DFT results

compound, space group, system, method, remark, result
triclinic F6HPbTl, P1, -, GGA-PBEsol, doubtful, volume 17 Å³/atom
BAl2N3, Cc, +1% biaxial strain in the (100) plane, GGA-PBEsol, -, "lowest optical-branch frequency at the BZ center (negative for an imaginary mode) 244.9 1/cm; ε∞ (isotropic average) 4.896; n_avg (long-wavelength limit, mean over directions) 2.213"